{"compound": "ordered Ta0.5Nb0.5N", "space_group": "Pmm2", "system": "substitutional C on the N site (C_N) (next to 4 Nb and 2 Ta), with 12.5% carbon", "method": "LDA", "remark": "doubtful", "DOS within ~0.4 eV of E_F [states/eV per atom]": 0.234}
{"compound": "InGaAlAs3", "space_group": "P1", "method": "PBE", "cell length a [Å]": 4.164, "unit-cell parameter b [Å]": 7.217, "length of lattice vector c [Å]": 11.02}
{"compound": "ordered In0.5Al0.5N", "system": "(010)-oriented film, around 12 Å in thickness, indices relative to the ordered structure's axes", "method": "PBE", "computed smallest direct gap [eV]": 1.171}
{"compound": "tetradymite-type Sb2SeTe2", "space_group": "R-3m", "system": "sheet, 1 layer", "method": "PET-OMat-S+D3(BJ) (machine-learned potential)", "cleavage energy [J m-2]": 0.38}